formula, space group, case, functional, remark, result
cleavage of the RhCl2–H bond in gas-phase RhHCl2, -, -, PBE0-D3(BJ)//ωB97X-D3(BJ), not checked against measurements; a ground state's spin is unsure, bond dissociation energy at 0 K 2.27 eV
"initially bare TiN(100), after adsorbing 16.8 Br per nm²", -, 0.71 nm² cell, r²SCAN+rVV10, "a rebuilt layer, which a real surface needn't reach; the slab may be too thin", work function 5.26 eV; change in work function from the unmodified surface 2.46 eV
orthorhombic rhodium silicide (RhSi), No. 62, Al atom occupying a Si lattice site, r²SCAN, not checked against measurements, "formation energy relative to that of Al's most stable site (extreme Rh-rich limit, where a native defect costs no energy) 0.00 eV; formation energy relative to that of Al's most stable site (extreme Si-rich limit, where a native defect costs no energy) 1.31 eV; formation energy relative to that of Al's most stable site (chemical potentials midway between their two extremes) 0.00 eV"
vacuum-separated HfO2 (101) slab containing 8 cation planes and constructed from the non-centrosymmetric orthorhombic structure (space group Pca2_1), -, "polar axis c, with 1 × (NH2⁻ added on the positive face and H⁺ added on the negative face) per 36 Å² cell", HSE06 on r²SCAN+rVV10 geometries, not checked against measurements; sensitive to the arrangement of H, "vacuum level at the polarization's positive face minus that at its negative face 0.44 eV; change in ionisation energy from the bare film (from the bulk band edge, mean of both faces) -0.48 eV"
SnS-type monolayer SnS, -, "at -2% strain along the armchair axis with the other axis held, uniform polarization reversal at fixed lattice", HSE06 on r²SCAN+rVV10 geometries, not checked against measurements; not at this method's own saddle, switching barrier 60.55 meV per 4-atom cell
reaction 5/3 CuAl2(s) + AlH(CH3)2(g) → 2/3 Al4C3(s) + 5/3 CuAl(s) + 7/2 H2(g), -, -, r²SCAN+rVV10//rev-vdW-DF2, "this method missed its lab check, putting depositions too far uphill", electronic reaction energy -0.70 eV; reaction free energy with each gas at 1 bar (200 °C) -2.04 eV; reaction free energy with each gas at 1 bar (300 °C) -2.22 eV; reaction free energy with each gas at 1 bar (400 °C) -2.40 eV
amorphous In-Zn oxide (In:Zn = 2:1), -, metal with a share of the trapped electrons at interstitial H (charge -1; with two electrons trapped on metals), r²SCAN, "such values missed their lab check, which had only other elements; a learned potential made the glass; most sites may ionize in a larger cell; some sites aren't minima in HSE06; most sites include a lasting rearrangement of the glass; most sites are probably less stable than at charge +1", size of the quadrupole coupling C_Q of ¹¹⁵In (mean over the 4 sites where it's bonded to 5 O) 132 MHz
a-GaZnO (Ga:Zn = 5:1), -, "Zn atom (bonded to 3 O; to 4 O without the defect; 3.97 Å from the defect) at an O vacancy holding one H (charge +1; as H on metal; the missing O was bonded to 3 Ga; nearest metals Ga at 1.7 Å, Ga at 1.8 Å, Ga at 2.2 Å, Ga at 3.5 Å and Ga at 3.5 Å)", HSE06 on r²SCAN geometries, such values missed their lab check; a learned potential made the glass, quadrupole coupling C_Q of ⁶⁷Zn 46.0 MHz
NaCl-type lutetium monosulfide, -, "(111) top surface, current along [10-1], single crystal with fully diffuse surfaces", r²SCAN + a Boltzmann size-effect model, not checked against measurements; its bulk resistivity comes from a calculation that missed its lab check; the phonons aren't converged, square-wire resistivity at 295 K (5 nm wide) 45.1 μΩ cm; square-wire resistivity at 295 K (10 nm wide) 35.1 μΩ cm; square-wire resistivity at 295 K (20 nm wide) 30.4 μΩ cm
amorphous In2O3, -, "O atom (bonded to 4 In at 2.05 to 2.23 Å), defect-free, quenched sample 4", r²SCAN, "such values missed their lab check; a learned potential made the glass; the sign means little, as η is near 1", quadrupole coupling C_Q of ¹⁷O 1.89 MHz; field-gradient asymmetry η 0.94
amorphous In-Ga-Zn-O (In:Ga:Zn = 3:1:2), -, "O atom (bonded to 2 In and 1 Zn at 1.91 to 2.06 Å), defect-free, quenched sample 6", r²SCAN, such values missed their lab check; a learned potential made the glass, quadrupole coupling C_Q of ¹⁷O 5.19 MHz; field-gradient asymmetry η 0.36
cubic titanium monocarbide, -, -, RPBE, not checked against measurements, electron-phonon coupling constant λ 0.210; transport electron-phonon coupling constant λ_tr 0.227; logarithmic average phonon energy ω_log 46.9 meV
fluorinated β-Ga2O3(010) with 11.6 F/nm², -, "reaction Ga(N2H4)* + 3 F* → Ga vacancy + GaF3(N2H4)(g) at a top Ga atom (originally bonded to 3 F and 2 O), 1.37 nm² cell", ωB97M-V//r²SCAN+rVV10, "not checked against measurements; the surface is metastable, as it has a lower form", desorption energy of the etch product 5.39 eV
pristine MgO(100), -, "N atom (bonded to 2 C and Hf) of intact adsorbed Hf(NMe2)4, coverage 0.71 per nm²", r²SCAN ΔSCF on r²SCAN+rVV10 geometries, "its lab check passed, but had no case like this", "core-level N 1s binding energy (from the vacuum level of the adsorbate-free surface, calibrated to one measured line) 401.92 eV"
SiH3SiH2SiH2(ads) → SiH3SiH2(ads) + SiH2(ads) on CoSi2(111) with Si termination, -, -, harmonic transition-state theory on rev-vdW-DF2, this method missed its lab check on barriers; a bond is so stretched that an adsorbate may be little more than its pieces, "log10 of the backward rate constant in s⁻¹ (300 °C, per site at unit coverages) 1.7"
a-InGaO (In:Ga = 1:5), -, "In atom (bonded to 6 O at 2.00 to 2.57 Å), defect-free, quenched sample 2", r²SCAN, "such values missed their lab check, which had only other elements; a learned potential made the glass", quadrupole coupling C_Q of ¹¹⁵In -429 MHz; field-gradient asymmetry η 0.26
cubic boron nitride (BN), No. 216, "substitutional Zn on the B site at the (111) intrinsic stacking fault, charge -1", r²SCAN, -, Bader charge of Zn (on the site nearest the fault plane) 1.16 e; distance from Zn to its nearest atom (on the site nearest the fault plane) 1.815 Å; Bader charge of Zn (far from the fault) 1.14 e; distance from Zn to its nearest atom (far from the fault) 1.814 Å
tetragonal LaAg2Si2, No. 139, r2SCAN structure, r²SCAN + spin-orbit coupling, -, ballistic conductance per area (across the (001) plane) 0.360 ×10¹⁵ S/m²; ballistic conductance per area (across the (100) plane) 0.354 ×10¹⁵ S/m²; ballistic conductance per area (across the (110) plane) 0.343 ×10¹⁵ S/m²; ballistic conductance per area (across the (101) plane) 0.362 ×10¹⁵ S/m²; ballistic conductance per area (across the (111) plane) 0.353 ×10¹⁵ S/m²
substitutional chlorine impurity (Cl_O) in an amorphous oxide of In and Zn in the atomic ratio 5:1, -, mean over sites, HISS, "a learned potential made the glass; not checked against measurements; some sites trap no further electrons; some of its traps are shallow in r2SCAN, and may ionise in a larger cell", transition level below conduction band (+1/-1) -1.22 eV
"benzene adsorbed on bare cubic TaN(100), distorted", -, "coverage 0.65 per nm², intact", vdW-DF2, "the same calculation in r2SCAN+rVV10 missed its lab check; the thin slab distorts; the surface is metastable, as it has a lower form", adsorption energy (negative if bound) -0.80 eV
pair of neutral F and Sc atoms in vacuum, -, "lowest electronic state found, head-on collision, by centre-of-mass energy", scalar-relativistic CCSD(T), not checked against measurements, distance of closest approach (at 1000 eV) 0.3763 Å; distance of closest approach (at 3000 eV) 0.2308 Å
InGaZnO4 with an amorphous structure, -, H that isn't a hydroxyl's at interstitial H (charge 0; with a neutral H atom or a hole on O), HSE06 on r²SCAN geometries, a learned potential made the glass; such forms are almost never the stable ones; some sites aren't minima in HSE06; most sites ionize in HSE06, isotropic ¹H hyperfine coupling (mean over 17 sites) 952 MHz; isotropic ¹H hyperfine coupling (lowest of 17 sites) 597 MHz; isotropic ¹H hyperfine coupling (highest of 17 sites) 1172 MHz; scatter (1σ) of the isotropic ¹H hyperfine coupling (over 17 sites) 190 MHz; isotropic ¹H hyperfine coupling (mean over the 4 sites where it's bonded to 1 In and 1 Zn) 764 MHz; isotropic ¹H hyperfine coupling (mean over the 9 sites where it's bonded to 1 Zn) 1096 MHz
SiO2(101) surface (α-cristobalite) bearing 4.9 OH/nm² as single silanols, -, "reaction O-GaMe2* + H2O + H2O → O-GaMe(OH)* + CH4 + H2O (co-reactant's ligand exchange; following O-H* + GaMe3 → O-GaMe2* + CH4; the grafted Ga is bonded to one O and one OH of the surface), 1.63 nm² cell", r²SCAN+rVV10, this method missed its lab check on barriers, activation barrier (from the adsorbed state) 1.19 eV; transition-state energy (relative to the separated reactants) -0.41 eV; reverse barrier (from the adsorbed products) 1.83 eV
gaseous CF3CH=CHF, -, "name: (E)-1,3,3,3-tetrafluoropropene", ωB97M-V//ωB97X-D3(BJ), the ion is at best metastable, C 2p share of the extra electron's orbital in the relaxed anion 78 %; F 2p share of the extra electron's orbital in the relaxed anion 10 %; C 2s share of the extra electron's orbital in the relaxed anion 5 %; share of the extra electron's orbital in the relaxed anion that lies outside the free atoms' occupied shells 5 %; root-mean-square radius of the extra electron's orbital in the relaxed anion 1.8 Å
"polar orthorhombic (Pca21) ZrO2 with Y on 12.5% of the cation sites, Ge on 6.25% of the cation sites and compensating vacancies on 3.12% of the O sites", -, "stress-free, one quasi-random Zr26Y4Ge2O62 cell", HSE, not checked against measurements; the polar phase is strongly distorted, calculated band gap (counting any defect levels) 5.37 eV
surface reaction CCCC_ads → CCC_ads + C_ads at the Ni/Si-terminated (111) surface of NiSi, -, -, rev-vdW-DF2, "the saddle has no imaginary mode on a rigid slab; the surface itself rearranges; the barrier may be too low, as DFT didn't follow the whole path; the barrier may be far too high, as the path may not begin at the reactant's lowest pose", C-C distance in the transition state (breaking bond) 2.20 Å; net Bader charge on the adsorbate in the transition state -4.29 e; zero-point correction to the forward barrier -0.06 eV
vacuum-separated Hf0.5Zr0.5O2 (011) slab containing 8 cation planes and constructed from the non-centrosymmetric orthorhombic structure (space group Pca2_1), -, "polar axis c, Hf and Zr in alternate planes, with 1 × (F⁻ added on the positive face and H⁺ added on the negative face) per 37 Å² cell", r²SCAN+rVV10, not checked against measurements, mean cation Bader charge in cation layer 1 (counted from the polarization's positive face) 2.63 e; mean cation Bader charge in cation layer 2 (counted from the polarization's positive face) 2.65 e; mean cation Bader charge in cation layer 3 (counted from the polarization's positive face) 2.67 e; mean cation Bader charge in cation layer 4 (counted from the polarization's positive face) 2.67 e; mean cation Bader charge in cation layer 5 (counted from the polarization's positive face) 2.67 e; mean cation Bader charge in cation layer 6 (counted from the polarization's positive face) 2.67 e
hexagonal ruthenium metal (Ru), No. 194, "cleavage along a (0001) plane doped with Ca at Ru sites, 3.95 Ca per nm² or 1 per 4 primitive cells of the plane, neutral cell, cut between atomic planes 2.13 Å apart", r²SCAN, not checked against measurements, relaxed work of separation (both faces together) 3.46 J/m²
amorphous In-Ga-Zn-O (In:Ga:Zn = 1:3:2), -, "O atom (neighbours Ga at 1.89 Å (which has 4 O), Ga at 2.08 Å (5 O), Zn at 2.09 Å (4 O), Zn at 2.12 Å (5 O)), defect-free, quenched sample 3", r²SCAN ΔSCF, not checked against measurements; a learned potential made the glass, core-level O 1s binding-energy shift (relative to its element's mean in the defect-free film) 0.15 eV
"SiHMe3 adsorbed on Si(100)-(2×1), with one F on each dimer atom", -, "coverage 0.85 per nm², intact", ωB97M-V//r²SCAN+rVV10, "not checked against measurements; at best metastable, as a reacted form is lower in r2SCAN+rVV10", adsorption energy (negative if bound) -0.49 eV
amorphous Si3N4 with 4.3 NH2 and 4.3 NH per nm², -, "reaction N-H* + Ru(tmm)(CO)3 → N-Ru(CO)3(tmm·H)* (Ru(tmm)(CO)3 = tricarbonyl(trimethylenemethane)ruthenium) at a full inhibitor layer of HCOOH (bound by HCOOH + NH2* → CHO2* + NH3; 4.3 per nm²), 1.16 nm² cell", HSE06-D3(BJ)//r²SCAN+rVV10, not checked against measurements; its edge-sharing tetrahedra may be unusually reactive; one patch of a glass that a learned potential made; the slab has a lower form, reaction energy (from the separated reactants to the adsorbed products) -0.15 eV
H_i near the o-Hf0.5Zr0.5O2(100)/a-SiO2 interface, -, "1.4 Å into the amorphous SiO2 from interface 2, bonded to 1 O at charge +1, bonded to 1 Hf + 1 Zr at charge -1, Fermi level at the VBM of orthorhombic Hf0.5Zr0.5O2, against H2 molecules", HSE, one site in one model; not checked against measurements, formation energy (charge +1) -3.98 eV